DFT results

Q: What does DFT-r2SCAN give for Sn2PbSi5 (space group P-42m, No. 111) (ε_[001] = -2.25%, uniaxial)?
A: The volume is 25.6 Å3/atom.

Task: estimate the PET-OMat-S (machine-learned potential) result for HfTi2GeC4 (space group P3m1, No. 156).
Answer: softest optical mode frequency at q = 0 (negative if unstable) 76.59 cm^-1, average lattice thermal conductivity at room temperature 22.10 W m-1 K-1, 300 K lattice thermal conductivity (LTC) transverse to the c axis 28.75 W m-1 K-1, κ_ph ∥ c at room temperature 8.784 W m-1 K-1 and mean phonon thermal conductivity κ_ph at room temperature, excluding phonon-isotope scattering 23.91 W m-1 K-1